Computed values

Within transition-state theory with Eckart tunneling on ωB97M-V//ωB97X-D3(BJ), the gas-phase reaction SiCl(CH3)3 + cyclo[OSiH2OSiH2OSiH2OSiH2] → Si(CH3)3(OSiH2OSiH2OSiH2OSiH2Cl) (second reactant: a molecular model of a siloxane ring of four Si; surface modeled: silica) (remark: not checked against measurements) is found to have a log10 of the rate constant in cm³ molecule⁻¹ s⁻¹ (100 °C, high-pressure limit) of -35.1, a log10 of the rate constant in cm³ molecule⁻¹ s⁻¹ (200 °C, high-pressure limit) of -31.1, a log10 of the rate constant in cm³ molecule⁻¹ s⁻¹ (300 °C, high-pressure limit) of -28.4 and a log10 of the rate constant in cm³ molecule⁻¹ s⁻¹ (400 °C, high-pressure limit) of -26.5.
Within transition-state theory with Eckart tunneling on ωB97M-V//ωB97X-D3(BJ) (ωB97X-V for some structures), the formation of NiH(NH2)Cl2 from NiCl2 and NH3 by gas-phase oxidative addition (remark: this method missed its lab check on rates; needs a change of spin, so may be far slower; may be far slower at low pressure; the pair may be trapped as a complex) is found to have a log10 of the rate constant in cm³ molecule⁻¹ s⁻¹ (100 °C, singlet path, high-pressure limit) of -44.0, a log10 of the rate constant in cm³ molecule⁻¹ s⁻¹ (200 °C, singlet path, high-pressure limit) of -37.4, a log10 of the rate constant in cm³ molecule⁻¹ s⁻¹ (300 °C, singlet path, high-pressure limit) of -33.0 and a log10 of the rate constant in cm³ molecule⁻¹ s⁻¹ (400 °C, singlet path, high-pressure limit) of -29.9.
Within transition-state theory with Eckart tunneling on r²SCAN-D4//ωB97X-D3(BJ), the gas-phase reaction MoCl5 + Si(OCH3)(OSiH3)3 → Mo(CH3O)Cl4 + SiCl(OSiH3)3 (second reactant: a molecular model of a methoxy group; surface modeled: silica) (remark: not checked against measurements) is found to have a log10 of the rate constant in cm³ molecule⁻¹ s⁻¹ (100 °C, high-pressure limit) of -23.5, a log10 of the rate constant in cm³ molecule⁻¹ s⁻¹ (200 °C, high-pressure limit) of -22.3, a log10 of the rate constant in cm³ molecule⁻¹ s⁻¹ (300 °C, high-pressure limit) of -21.5 and a log10 of the rate constant in cm³ molecule⁻¹ s⁻¹ (400 °C, high-pressure limit) of -20.8.
Within transition-state theory with Eckart tunneling on r²SCAN-D4//ωB97X-D3(BJ), the gas-phase oxygen transfer Ir(acac)(CO) + N2O → IrO(acac)(CO) + N2 (acac: acetylacetonate) (remark: the same calculation in ωB97M-V missed its lab check on rates; needs a change of spin, so may be far slower; strong spin-orbit coupling is left out) is found to have a log10 of the rate constant in cm³ molecule⁻¹ s⁻¹ (100 °C, singlet path, high-pressure limit) of -13.3, a log10 of the rate constant in cm³ molecule⁻¹ s⁻¹ (200 °C, singlet path, high-pressure limit) of -13.4, a log10 of the rate constant in cm³ molecule⁻¹ s⁻¹ (300 °C, singlet path, high-pressure limit) of -13.5 and a log10 of the rate constant in cm³ molecule⁻¹ s⁻¹ (400 °C, singlet path, high-pressure limit) of -13.5.
Within transition-state theory with Eckart tunneling on PBE0-D3(BJ)//ωB97X-D3(BJ), gas-phase protolytic ligand exchange between MoF6 and HN(CH3)2 forming Mo(N(CH3)2)F5 and HF (remark: the same calculation in ωB97M-V missed its lab check on rates) is found to have a log10 of the rate constant in cm³ molecule⁻¹ s⁻¹ (100 °C, high-pressure limit) of -21.6, a log10 of the rate constant in cm³ molecule⁻¹ s⁻¹ (200 °C, high-pressure limit) of -20.1, a log10 of the rate constant in cm³ molecule⁻¹ s⁻¹ (300 °C, high-pressure limit) of -19.1 and a log10 of the rate constant in cm³ molecule⁻¹ s⁻¹ (400 °C, high-pressure limit) of -18.4.
the gas-phase ligand exchange SiHCl3 + AlCl3 → SiCl4 + AlHCl2 was studied in transition-state theory with Eckart tunneling on ωB97M-V//ωB97X-D3(BJ) (remark: not checked against measurements), where its log10 of the rate constant in cm³ molecule⁻¹ s⁻¹ (100 °C, high-pressure limit) equals -27.1, its log10 of the rate constant in cm³ molecule⁻¹ s⁻¹ (200 °C, high-pressure limit) equals -24.5, its log10 of the rate constant in cm³ molecule⁻¹ s⁻¹ (300 °C, high-pressure limit) equals -22.8 and its log10 of the rate constant in cm³ molecule⁻¹ s⁻¹ (400 °C, high-pressure limit) equals -21.6.
Within transition-state theory with Eckart tunneling on r²SCAN-D4//ωB97X-D3(BJ), Ga(CH3)3 + SiCl4 → Ga(CH3)2Cl + SiCl3CH3 (gas-phase ligand exchange) (remark: not checked against measurements) is found to have a log10 of the rate constant in cm³ molecule⁻¹ s⁻¹ (100 °C, high-pressure limit) of -29.6, a log10 of the rate constant in cm³ molecule⁻¹ s⁻¹ (200 °C, high-pressure limit) of -26.5, a log10 of the rate constant in cm³ molecule⁻¹ s⁻¹ (300 °C, high-pressure limit) of -24.5 and a log10 of the rate constant in cm³ molecule⁻¹ s⁻¹ (400 °C, high-pressure limit) of -23.0.
Within transition-state theory with Eckart tunneling on CCSD(T)//ωB97X-D3(BJ), the gas-phase addition reaction of WO2Cl2 with NH3 giving WO(NH2)(OH)Cl2 (remark: not checked against measurements; may be far slower at low pressure; its basis overbinds saddles with such heavy atoms, so the barrier is probably too low) is found to have a log10 of the rate constant in cm³ molecule⁻¹ s⁻¹ (100 °C, high-pressure limit) of -24.2, a log10 of the rate constant in cm³ molecule⁻¹ s⁻¹ (200 °C, high-pressure limit) of -22.1, a log10 of the rate constant in cm³ molecule⁻¹ s⁻¹ (300 °C, high-pressure limit) of -20.6 and a log10 of the rate constant in cm³ molecule⁻¹ s⁻¹ (400 °C, high-pressure limit) of -19.5.
Within transition-state theory with Eckart tunneling on r²SCAN-D4//ωB97X-D3(BJ), MoO2Cl2 + SiH(CH3)3 → MoH(O)2Cl + SiCl(CH3)3 (gas-phase ligand exchange) (remark: not checked against measurements) is found to have a log10 of the rate constant in cm³ molecule⁻¹ s⁻¹ (100 °C, high-pressure limit) of -26.0, a log10 of the rate constant in cm³ molecule⁻¹ s⁻¹ (200 °C, high-pressure limit) of -23.7, a log10 of the rate constant in cm³ molecule⁻¹ s⁻¹ (300 °C, high-pressure limit) of -22.1 and a log10 of the rate constant in cm³ molecule⁻¹ s⁻¹ (400 °C, high-pressure limit) of -21.0.
Within transition-state theory with Eckart tunneling on CCSD(T)//ωB97X-D3(BJ), the gas-phase reaction HfCl4 + SiH3OSiOSiH3 → Hf(SiCl(OSiH3)2)Cl3 (second reactant: a molecular model of a twofold Si, which is a silylene; surface modeled: silica) (remark: not checked against measurements; overstated, as the saddle lies below the reactants; its basis overbinds saddles with such heavy atoms, so the barrier is probably too low) is found to have a log10 of the rate constant in cm³ molecule⁻¹ s⁻¹ (100 °C, high-pressure limit) of -10.5, a log10 of the rate constant in cm³ molecule⁻¹ s⁻¹ (200 °C, high-pressure limit) of -11.5, a log10 of the rate constant in cm³ molecule⁻¹ s⁻¹ (300 °C, high-pressure limit) of -12.2 and a log10 of the rate constant in cm³ molecule⁻¹ s⁻¹ (400 °C, high-pressure limit) of -12.7.
gas-phase abstraction from Zn(C2H5)2 by OH to form Zn(CH3CH)(C2H5) and H2O was studied in transition-state theory with Eckart tunneling on CCSD(T)//ωB97X-D3(BJ) (remark: this method's rates of abstraction were about tenfold off measurements; in ωB97M-V at 300 °C it's limited by collisions, so only an upper bound; overstated, as the saddle lies below the reactants; its basis overbinds saddles with such heavy atoms, so the barrier is probably too low), where its log10 of the rate constant in cm³ molecule⁻¹ s⁻¹ (100 °C, high-pressure limit) equals -9.2, its log10 of the rate constant in cm³ molecule⁻¹ s⁻¹ (200 °C, high-pressure limit) equals -9.2, its log10 of the rate constant in cm³ molecule⁻¹ s⁻¹ (300 °C, high-pressure limit) equals -9.2 and its log10 of the rate constant in cm³ molecule⁻¹ s⁻¹ (400 °C, high-pressure limit) equals -9.3.
Within transition-state theory with Eckart tunneling on r²SCAN-D4//ωB97X-D3(BJ), the gas-phase silylation Pt(CH2CHCH2)2 + Si2H6 → Pt(CH2CHCH2)(SiH3) + SiH3CH2CHCH2 (remark: not checked against measurements; the pair may be trapped as a complex) is found to have a log10 of the rate constant in cm³ molecule⁻¹ s⁻¹ (100 °C, high-pressure limit) of -20.5, a log10 of the rate constant in cm³ molecule⁻¹ s⁻¹ (200 °C, high-pressure limit) of -19.2, a log10 of the rate constant in cm³ molecule⁻¹ s⁻¹ (300 °C, high-pressure limit) of -18.4 and a log10 of the rate constant in cm³ molecule⁻¹ s⁻¹ (400 °C, high-pressure limit) of -17.8.
the gas-phase oxidative addition Ru(CO)3 + CH3OH → RuH(CH3O)(CO)3 was studied in transition-state theory with Eckart tunneling on CCSD(T)//ωB97X-D3(BJ) (remark: the same calculation in ωB97M-V missed its lab check on rates; overstated, as the saddle lies below the reactants; may be far slower at low pressure; its basis overbinds saddles with such heavy atoms, so the barrier is probably too low), where its log10 of the rate constant in cm³ molecule⁻¹ s⁻¹ (100 °C, high-pressure limit) equals -12.0, its log10 of the rate constant in cm³ molecule⁻¹ s⁻¹ (200 °C, high-pressure limit) equals -12.5, its log10 of the rate constant in cm³ molecule⁻¹ s⁻¹ (300 °C, high-pressure limit) equals -12.8 and its log10 of the rate constant in cm³ molecule⁻¹ s⁻¹ (400 °C, high-pressure limit) equals -13.0.
the gas-phase formation of AlH(CH3)I and CH4 from AlH(CH3)2 and HI by protonolysis was studied in transition-state theory with Eckart tunneling on ωB97M-V//ωB97X-D3(BJ) (remark: this method missed its lab check on rates), where its log10 of the rate constant in cm³ molecule⁻¹ s⁻¹ (100 °C, high-pressure limit) equals -15.1, its log10 of the rate constant in cm³ molecule⁻¹ s⁻¹ (200 °C, high-pressure limit) equals -14.6, its log10 of the rate constant in cm³ molecule⁻¹ s⁻¹ (300 °C, high-pressure limit) equals -14.3 and its log10 of the rate constant in cm³ molecule⁻¹ s⁻¹ (400 °C, high-pressure limit) equals -14.0.
Within transition-state theory with Eckart tunneling on r²SCAN-D4//ωB97X-D3(BJ), the gas-phase protolysis SiH2Cl2 + CH3CH(CH3)OH → SiH2ClOCH(CH3)2 + HCl (remark: the same calculation in ωB97M-V missed its lab check on rates) is found to have a log10 of the rate constant in cm³ molecule⁻¹ s⁻¹ (100 °C, high-pressure limit) of -18.4, a log10 of the rate constant in cm³ molecule⁻¹ s⁻¹ (200 °C, high-pressure limit) of -17.8, a log10 of the rate constant in cm³ molecule⁻¹ s⁻¹ (300 °C, high-pressure limit) of -17.3 and a log10 of the rate constant in cm³ molecule⁻¹ s⁻¹ (400 °C, high-pressure limit) of -17.0.
Within transition-state theory with Eckart tunneling on CCSD(T)//ωB97X-D3(BJ), the gas-phase ligand exchange TiF4 + SiH2Cl2 → TiClF3 + SiH2ClF (remark: not checked against measurements; its basis overbinds saddles with such heavy atoms, so the barrier is probably too low) is found to have a log10 of the rate constant in cm³ molecule⁻¹ s⁻¹ (100 °C, high-pressure limit) of -22.9, a log10 of the rate constant in cm³ molecule⁻¹ s⁻¹ (200 °C, high-pressure limit) of -21.1, a log10 of the rate constant in cm³ molecule⁻¹ s⁻¹ (300 °C, high-pressure limit) of -19.8 and a log10 of the rate constant in cm³ molecule⁻¹ s⁻¹ (400 °C, high-pressure limit) of -19.0.